DFT results

Task: estimate the r2SCAN+rVV10 result for the reaction GeH3SiH3(g) → GeH2SiH3* + H* (dissociative adsorption; GeH2SiH3 goes to the Si adatom and H to the Si rest atom) at an adatom and the nearest rest atom (bare Si and bare Si) on clean Si(111)-2×2 with adatoms (1.54 nm² cell).
Answer: interatomic distance of the newly created Ge-Si bond in the reaction product 2.39 angstrom and interatomic distance of the newly created H-Si bond in the reaction product 1.49 angstrom